[DFT-r2SCAN] Nb2Al (space group P63/mmc): V/N = 17 Å³/atom
[rev-vdW-DF2] Te2PtS6 (space group C2/m, no. 12): V/N = 23 Å³/atom
[PET-OMAD-S (machine-learned potential)] RhCu7 (space group P4/mmm, no. 123): formation energy per atom = 0.0 eV/atom
[vdW-DF-C09] LaIrAs (space group I4_1md, no. 109), +2% (100) biaxial strain: electronic density of states near the Fermi level (within about 0.2 eV) = 0.586 states/eV per atom